Formula  Space group  Case  Functional  Remark  EA [eV]
CaGaI3  C2/m  (110) surface, 12.9 Å thin film  TASK  -  1.82
YSeF  P63/mmc  (11-20) surface, 9.9 Å thin film  rev-vdW-DF2  -  4.46
Sr2Mn2SnO8  C2/m  (110) surface, 5.2 Å thin film  DFT-PBEsol  -  3.36
Al3B5N5P3  Cm  2D sheet, 2 monolayers  optB88-vdW  doubtful: the cell may not be fully relaxed  4.33